Computed values

the aqueous conversion of [RuO3(OH)2]²⁻ (trigonal bipyramidal, triplet) to [RuO4]²⁻ (tetrahedral, triplet), balanced by liquid water
functional: r2SCAN-D4/SMD//B3LYP-D4 with no outer waters
remark: not checked against measurements
Gibbs energy change under standard-state conditions at 25 °C: 16.2 kJ mol⁻¹

aqueous conversion of [Fe(C2H4O7P2)(H2O)4]²⁻ (octahedral, quintet, ligand bound by 2 phosphoryl O, protonated at alcohol O) to [Fe(C2H5O7P2)(OH)(H2O)]²⁻ (tetrahedral, quintet, ligand bound by 2 phosphoryl O, protonated at alcohol O and phosphoryl O), balanced by liquid water; ligand, in any protonation state: 1-hydroxyethane-1,1-diphosphonate
functional: PBE0-D3(BJ)/SMD//B3LYP-D4 with no outer waters
remark: not checked against measurements
Gibbs energy change under standard-state conditions at 25 °C: -4.1 kJ mol⁻¹

aqueous conversion of [Ti(OH)3(H2O)3] (octahedral, doublet) to [Ti(OH)3(H2O)2] (trigonal bipyramidal, doublet), balanced by liquid water
functional: ωB97M-V/SMD//B3LYP-D4 with no outer waters
remark: not checked against measurements
Gibbs energy change under standard-state conditions at 25 °C: 1.1 kJ mol⁻¹

aqueous conversion of [Co(SO4)2(H2O)4]²⁻ (octahedral, quartet, ligand bound by 2 sulfuryl O) to [Co(SO4)2(H2O)3]²⁻ (square pyramidal, quartet, ligand bound by 2 sulfuryl O), balanced by liquid water; ligand, in any protonation state: sulfate
functional: ωB97M-V/SMD//B3LYP-D4 with no outer waters
remark: not checked against measurements
Gibbs energy change under standard-state conditions at 25 °C: 18.8 kJ mol⁻¹

aqueous conversion of [Cu(CHN4)(H2O)4]⁺ (square pyramidal, doublet, ligand bound by 1 ring N) to [Cu(CHN4)(H2O)3]⁺ (square planar, doublet, ligand bound by 1 ring N), balanced by liquid water; ligand, in any protonation state: tetrazolate
functional: ωB97M-V/SMD//B3LYP-D4 with no outer waters
remark: not checked against measurements
Gibbs energy change under standard-state conditions at 25 °C: 14.3 kJ mol⁻¹

aqueous conversion of [Co(C2H7NO)(H2O)4]²⁺ (octahedral, quartet, ligand bound by 1 alcohol OH and 1 amine N, protonated at coordinated alcohol O) to [Co(C2H7NO)(H2O)5]²⁺ (octahedral, quartet, ligand bound by 1 amine N, protonated at alcohol O), balanced by liquid water; ligand, in any protonation state: ethanolamine
functional: r2SCAN-D4/SMD//B3LYP-D4 with no outer waters
remark: not checked against measurements
Gibbs energy change under standard-state conditions at 25 °C: 18.1 kJ mol⁻¹

aqueous conversion of [Ru(C3H2O4)2(H2O)2]⁻ (octahedral, doublet, ligand bound by 4 carboxyl O) to [Ru(C3H2O4)(C3H3O4)(OH)(H2O)2]⁻ (octahedral, doublet, ligand bound by 3 carboxyl O, protonated at carboxyl O), balanced by liquid water; ligand, in any protonation state: malonate
functional: LC-ωPBE-D3(BJ)/SMD//B3LYP-D4 with no outer waters
remark: not checked against measurements
Gibbs energy change under standard-state conditions at 25 °C: 32.0 kJ mol⁻¹

aqueous conversion of [CaF(OH)(H2O)5] (capped trigonal prismatic, singlet) to [CaF(OH)(H2O)5] (capped octahedral, singlet)
functional: ωB97M-V/SMD//B3LYP-D4 with 12 explicit outer waters and a learned potential's vibrations
remark: not checked against measurements; unsure by about 10 kJ/mol
Gibbs energy change under standard-state conditions at 25 °C: 17.0 kJ mol⁻¹

the aqueous conversion of [Cu(C5H5N)(H2O)4]²⁺ (square pyramidal, doublet, ligand bound by 1 ring N) to [Cu(C5H5N)(H2O)5]²⁺ (octahedral, doublet, ligand bound by 1 ring N), balanced by liquid water; ligand, in any protonation state: pyridine
functional: ωB97M-V/SMD//B3LYP-D4 with no outer waters
remark: not checked against measurements
Gibbs energy change under standard-state conditions at 25 °C: 0.7 kJ mol⁻¹

aqueous conversion of [Ge(C4H4O6)(OH)2(H2O)] (trigonal bipyramidal, singlet, ligand bound by 1 alcohol O and 1 carboxyl O, protonated at alcohol O and carboxyl O) to [Ge(C4H5O6)(OH)3] (tetrahedral, singlet, ligand bound by 1 alcohol O, protonated at alcohol O and carboxyl O ×2), balanced by liquid water; ligand, in any protonation state: L-tartrate
functional: LC-ωPBE-D3(BJ)/SMD//B3LYP-D4 with no outer waters
remark: not checked against measurements
Gibbs energy change under standard-state conditions at 25 °C: 12.7 kJ mol⁻¹

aqueous conversion of [In(CH3N5)(OH)(H2O)4]²⁺ (octahedral, singlet, ligand bound by 1 ring N, protonated at ring N) to [In(CH3N5)(OH)(H2O)5]²⁺ (pentagonal bipyramidal, singlet, ligand bound by 1 ring N, protonated at ring N), balanced by liquid water; ligand, in any protonation state: 5-aminotetrazolate
functional: ωB97M-V/SMD//B3LYP-D4 with 12 explicit outer waters and a learned potential's vibrations
remark: not checked against measurements; unsure by about 10 kJ/mol
Gibbs energy change under standard-state conditions at 25 °C: 29.0 kJ mol⁻¹

the aqueous conversion of [Cu(C2H4NO2)2]⁻ (distorted T-shaped, singlet, ligand bound by 2 amine N and 1 carboxyl O) to [Cu(C2H4NO2)2]⁻ (seesaw, singlet, ligand bound by 2 amine N and 2 carboxyl O), ligand, in any protonation state: glycinate
functional: PBE0-D3(BJ)/SMD//B3LYP-D4 with no outer waters
remark: not checked against measurements
Gibbs energy change under standard-state conditions at 25 °C: -1.4 kJ mol⁻¹